1. Ag2SnSe3 (silver tin selenide) [Cmc21], (010) slab, 7.3 Å thick: HLE16 electron affinity χ 5.75 eV
2. Cu4GaGe (copper gallium germanide) [Imma]: GGA-PBEsol formation energy per atom -0.05 eV per atom
3. TiMo2NbSe8 [Pmm2], neutral Ti-on-Mo antisite (site 2 of 2), 24-atom cell: r²SCAN+rVV10 mean outward relaxation of the nearest neighbours around the defect 0.016 angstrom, largest atomic shift in the host crystal 0.106 angstrom
4. BaOsFeO6 (barium osmium iron oxide) [P312], (11-20) slab, 7.6 Å thick: HSE computed bandgap 0.79 eV
5. Mg-Ag-Zn compound MgAg5Zn [P4/mmm], neutral Ag-on-Mg antisite, 28-atom host supercell, chemical potentials taken from the elemental phases: r²SCAN E_form 0.49 eV
6. TaMoSi (tantalum molybdenum silicide) [P-62m], (10-10) slab, 6.0 Å thick: rev-vdW-DF2 vacuum work function 4.85 eV
7. HfGeO4 [C2/c], Na-on-Hf substitution, 1-in-4 replacement: mBEEF (remark: doubtful: it includes the strain energy of another functional's geometry) substitution energy 12.04 eV
8. Mo2CoNiSi2 [R3m], Zn substituting for Si (4-fold site), 1 in 8: r²SCAN a-axis length 3.894 angstrom, length of lattice vector c 19.36 angstrom, average of the 4 shortest interatomic distances from the doping site 2.468 angstrom, relative variation of the volume per atom 0.269 %
9. Nb8Co [I4/mmm], (100) surface, 9.6 Å film: HISS net magnetic moment μ 0.27 μB per atom
10. Fe-Co-Ni compound FeCo6Ni2 [C2/m]: r²SCAN net magnetic moment μ 1.67 μB per atom
11. Tl5BiSe4 (thallium bismuth selenide) [C2/m], (110) slab, 8.3 Å thick: GGA-PBEsol valence band maximum below the vacuum level 4.62 eV
12. W-Ir compound WIr, (110) surface slab, ≈8 Å thick, Ir → Al substitution at the outermost Ir sites: DFT-LDA vacuum work function 4.45 eV
13. Hf3Ti4C2N5 [R3m], Zr-on-Hf substitution (site 2 of 3), 16.7% Zr doping: r²SCAN DOS within ~0.4 eV of E_F 0.329 states/eV per atom
14. ZrSn2S6 [P-31m], sheet, 1 layer: PET-OMAD-S+D3(BJ) (machine-learned potential) cleavage energy E_cl 0.51 J m-2
15. PbZnSe2 (lead zinc selenide) [P63mc]: r²SCAN+rVV10 a-axis length 4.040 angstrom, length of lattice vector c 15.26 angstrom
16. Y2Pt4InAl [P-3m1]: PET-MAD-S 1.6 (machine-learned potential) G_H 46.25 GPa, Hill Young's modulus E_H 123.2 GPa, single-crystal elastic constant C11 201.2 GPa, single-crystal elastic constant C12 113.6 GPa, single-crystal elastic constant C13 89.33 GPa, single-crystal elastic constant C33 143.4 GPa